DFT results

compound  symmetry  system  theory  remark  result  measured
hexagonal CsInO2(11-20)  P6_3/mmc  6.8 Å film  GGA-PBEsol  -  IP 4.20 eV  -
monoclinic Si5C3  Cm  -  Tersoff (force field)  -  atomic volume 12.5 A^3/atom  -
AlCu  -  (10-10) surface slab, about 7 Å thick ({211} on the underlying cubic axes), with Ru for the outermost Cu  GGA-PBEsol  -  mean nearest-neighbour (NN) spacing 2.460 Å; distance between the outermost atomic planes 6.475 Å; distance from a substituent to the closest unsubstituted atom of the slab 2.458 Å  -
CdZnP2S6  C2  -  HSE  -  theoretical Eg (direct) 3.583 eV  -
β-Si3N4  P63/m  (0001) surface, 5.8 Å film  DFT-LDA  doubtful: it includes the strain energy of another functional's geometry  surface energy σ 2.98 J m⁻²  Si3N4 (phase not stated): mean surface energy = 1.8 J/m² (clean powder)
TaVN2  Imm2  (100) surface, 8.5 Å film  DFT-LDA  -  near-Fermi-level density of states (DOS, window half-width ≈ 0.2 eV) 0.671 states/eV per atom  -
monoclinic Si2GeSn(010)  Cm  5.1 Å film  revPBE  -  theoretical E_gap 0.00 eV  -
monoclinic BaSr3Cu2O6  C2  -  GGA-PBE  -  near-Fermi-level density of states (DOS, window half-width ≈ 0.4 eV) 0.134 states/eV per atom  -